First-principles data

compound  space group  system  method  remark  result
antipolar orthorhombic (Pbca) HfO2 with N on 3.12% of the anion sites and F on 3.12% of the anion sites  -  unstrained Hf<sub>32</sub>O<sub>60</sub>N<sub>2</sub>F<sub>2</sub> supercell  r²SCAN+rVV10  not checked against measurements  relative energy with respect to the ferroelectric Pca2_1 phase -18.0 meV per formula unit
gaseous WCl5(AsH3)  -  name: (arsine)pentachlorotungsten  binary-encounter-Bethe (BEB) theory on G0W0 levels//ωB97X-D3(BJ)  not checked against measurements  total electron-impact ionization cross section at 70 eV 28.0 Å²; total electron-impact ionization cross section at 100 eV 26.6 Å²; total electron-impact ionization cross section at 200 eV 20.3 Å²; total electron-impact ionization cross section at 500 eV 11.5 Å²; total electron-impact ionization cross section at 1000 eV 6.88 Å²
the reaction CHCNH* → CHCN* + H* on Al/Cu-terminated η2-CuAl(001) (axes b < c < a)  -  -  harmonic transition-state theory on optB88-vdW//rev-vdW-DF2  the same calculation in rev-vdW-DF2 missed its lab check on barriers  log₁₀ of the forward rate constant k<sub>f</sub> (s⁻¹) at 200 °C 6.8; log₁₀ of the forward rate constant k<sub>f</sub> (s⁻¹) at 300 °C 7.8; log₁₀ of the forward rate constant k<sub>f</sub> (s⁻¹) at 400 °C 8.6; log10(k<sub>rev</sub>/s⁻¹) at 300 °C, per site at unit coverages 2.5
the reaction TiCpCl3* → TiCl3* + (Cp)* on Al-terminated γ-TiAl(110) precovered with 19.0 Ti per nm²  -  1.37 nm² cell  r²SCAN+rVV10//rev-vdW-DF2  the same calculation in rev-vdW-DF2 missed its lab check on clean surfaces' barriers; the barrier may be far too high, as the path may not begin at the reactant's lowest pose; the surface itself rearranges; the layer rearranges into a lower form than its reference; the path may rise further; only an estimate, as no saddle converged; the slab's lower magnetic state isn't used  E<sub>TS</sub> − E(gas-phase reactant) -5.76 eV
β-Ga2O3  C2/m  S on O's site next to a vacancy of Ga, on the Ga site with 4 O neighbours at a mean 1.84 Å and the O site with 4 Ga neighbours at a mean 2.01 Å, net spin 1 μB at charge +2 and 0 μB at charge +1, in a metastable form at charge +2 and +1  HISS  it has rearranged away from the named sites; one charge is never the lowest (negative U); the same atoms are lower as another defect  generalised configuration coordinate offset ΔQ between the +2 and +1 charge states 2.93 amu^½ Å; ΔR<sub>max</sub> between charge states +2 and +1 0.19 Å
reaction of BCl<sub>2</sub>NH<sub>2</sub> with NH<sub>3</sub> to form BCl(NH<sub>2</sub>)<sub>2</sub> and HCl in the gas phase  -  -  ωB97M-V//ωB97X-D3(BJ)  -  Δ<sub>r</sub>H(298 K) -17.0 kJ mol⁻¹; molar Gibbs energy change on reaction at 100 °C and a pressure of 1 bar -15.5 kJ mol⁻¹; molar Gibbs energy change on reaction at 200 °C and a pressure of 1 bar -15.3 kJ mol⁻¹; molar Gibbs energy change on reaction at 300 °C and a pressure of 1 bar -15.3 kJ mol⁻¹; molar Gibbs energy change on reaction at 400 °C and a pressure of 1 bar -15.5 kJ mol⁻¹
the aqueous conversion of [Y(SO4)2(H2O)7]⁻ (capped square antiprismatic, singlet, ligand bound by 2 sulfuryl O) to [Y(SO4)2(H2O)5]⁻ (capped trigonal prismatic, singlet, ligand bound by 2 sulfuryl O)  -  balanced by liquid water; ligand, in any protonation state: sulfate  LC-ωPBE-D3(BJ)/SMD//B3LYP-D4 with no outer waters  not checked against measurements  standard ΔG at 25 °C -22.9 kJ mol⁻¹
reaction of Nb(NH<sub>2</sub>)Cl<sub>4</sub> with NH<sub>3</sub> to form Nb(NH<sub>2</sub>)<sub>2</sub>Cl<sub>3</sub> and HCl in the gas phase  -  -  ωB97M-V//ωB97X-D3(BJ)  this method missed its lab check on transition metals' reaction enthalpies  Δ<sub>r</sub>H(298 K) 41.1 kJ mol⁻¹; molar Gibbs energy change on reaction at 100 °C and a pressure of 1 bar 40.0 kJ mol⁻¹; molar Gibbs energy change on reaction at 200 °C and a pressure of 1 bar 39.3 kJ mol⁻¹; molar Gibbs energy change on reaction at 300 °C and a pressure of 1 bar 38.3 kJ mol⁻¹; molar Gibbs energy change on reaction at 400 °C and a pressure of 1 bar 37.1 kJ mol⁻¹